DFT results

According to r2SCAN+rVV10, the ligand transfer F* + Si(CH3)4 → CH3* + SiF(CH3)3, which hands CH3 to a top Zr atom (originally bonded to 6 F) on (100) crystal plane of beta-phase ZrF₄, as a surface (1.54 nm² cell) has a length of the new C-Zr bond in the product of 2.17 Å.